{"compound": "Cl5Rb2STa", "space_group": "I4mm", "system": "N_S, substituted fraction x = 1/4", "method": "r2SCAN+D3(BJ)-ATM", "calculated maximum bandgap in the neighbourhood of the Fermi energy [eV]": 1.746, "calculated ε(lowest unoccupied) − ε(highest occupied) [eV]": 0.769}
{"compound": "Ag4Ba2BiSn3", "space_group": "P-4m2", "system": "Ag_Sn× (5-fold site), 30-atom supercell", "method": "DFT-HSE06", "electronic density of states near the Fermi level (within about 0.4 eV) [states/eV per atom]": 0.376}
{"compound": "Nb2Pt3", "space_group": "C2/m", "system": "Au_Pt (next to 8 Nb and 4 Pt), substituted fraction x = 1/21", "method": "DFT-PBEsol", "electronic density of states near the Fermi level (within about 0.4 eV) [states/eV per atom]": 0.621}
{"compound": "Co2NbSc", "space_group": "P4/mmm", "method": "DFT-r2SCAN", "remark": "doubtful: it includes the strain energy of another functional's geometry", "heat of formation [eV/atom]": -0.24}
{"compound": "Co5Mo2Rh", "space_group": "Amm2", "method": "MACE-MPA-0 (machine-learned potential)", "VRH shear modulus G [GPa]": 124.6, "modulus of elasticity (Hill average) [GPa]": 318.4, "maximum zone-centre vibrational frequency of the computational cell [cm⁻¹]": 247.8, "formation energy referenced to the P63/mmc phases of MoCo3 and MoRh3 [meV/atom]": 23.85, "Poisson's ratio (Hill)": 0.277, "longitudinal wave speed cL in a polycrystal [km s⁻¹]": 6.330}
{"compound": "ordered Sn0.5Si2.5N4", "space_group": "Pm", "system": "V_N× (site 4 of 8), 28-atom supercell", "method": "DFT-HSE06", "largest displacement of a host atom [Å]": 0.177}
{"compound": "Ti3WRu4", "space_group": "R-3m", "system": "(11-20) surface, 8.6 Å film", "method": "DFT-HSE06", "remark": "doubtful", "electronic density of states near the Fermi level (within about 0.2 eV) [states/eV per atom]": 0.461}
{"compound": "FePd3", "space_group": "P63/mmc", "system": "Mo substituting for Fe, 1 in 6", "method": "DFT-r2SCAN", "electronic density of states near the Fermi level (within about 0.4 eV) [states/eV per atom]": 0.695, "degree of spin polarisation around EF [%]": -39.56, "total magnetization of the cell [μB]": 21.96, "highest spin magnetic moment among all atomic sites [μB]": 3.632}